At the r2SCAN+U level, Fe9F29 [P63/m] shows a bulk modulus K of 21 GPa. According to r2SCAN+U+rVV10, tetragonal W2TiO6 [P4_2/mnm, tetragonal] has a bulk modulus K of 261 GPa. Experiment gives Cr2GeC (MAX 211) a bulk modulus of 169 GPa (anvil cell compression). At the r²SCAN level, rhombohedral chromium germanium carbide (Cr2GeC) [R-3m, rhombohedral] shows a bulk modulus K of 133 GPa. According to r²SCAN, Fe2Rh3Si [P-3m1] has a bulk modulus K of 232 GPa.